DFT results

PET-MAD-S 1.6 (machine-learned potential) predicts that Fr₂PtF₅ [P4/mmm, #123] (remark: without LO-TO splitting) has a highest zone-center phonon frequency of 534 cm⁻¹.
r2SCAN meta-GGA predicts that HfTaW₆S₁₂Se₄ [Imm2, #44] (at 0.5 GPa) has a density of states within about 0.4 eV of the Fermi level of 0.164 states/eV per atom.
vdW-DF2 predicts that CaHgAs [P6₃/mmc, #194] has a volume of 27.7 Å³ per atom.
PET-OMat-S (machine-learned potential) gives MgCd₂Zn₃Te₆ [Cm, #8] a formation energy of -0.52 eV per atom.
rVV10 predicts that C₁₀H₂₄Cu₂N₄O₈ [P1̄, #2] (at 0.5 GPa) (remark: not the ground state) has a net magnetic moment of 0.04 μB per atom.
DFT (PBEsol) gives PdAu [R-3m] (+3% biaxial strain in the (11-20) plane, other dimensions held) a computed band gap of 0.00 eV.
vdW-DF3-opt1 gives Cu6InO8 [Fm-3m] a volume of 12.7 Å³ per atom.
r2SCAN meta-GGA predicts that CdMnTe₂ [R3m, #160] (remark: not the ground state) has a volume of 33.7 Å³ per atom.